First-principles data

PtAlO4 (space group I41md), F substitutional on O (F_O) (next to 2 Al and 1 Pt), 1/16 substitution
functional: r2SCAN+D3(BJ)
DOS near E_F (about ±0.4 eV): 0.404 states/eV per atom

SrCuNiF6 (space group C2), (100) surface, 5.4 Å film
functional: DFT (PBEsol)
E_vac − E_CBM: 5.92 eV

Rh5Sn (space group C2/m), (010) face, thickness t = 5.8 Å
functional: DFT (PBEsol)
workfunction: 5.01 eV

Rb3AuBr2 (space group I4/mmm), Na substituting for Rb (next to 4 Au and 2 Br), 1 in 15
functional: r2SCAN meta-GGA
calculated largest E_g near the Fermi energy: 3.073 eV
calculated energy separation between the highest filled and lowest empty states: 3.073 eV